DFT (LDA) gives AuSc2 in I4/mmm, #139 a density of states within about 0.2 eV of the Fermi level of 1.874 states/eV per atom and a mean Fermi velocity of 2.113 10⁵ m/s.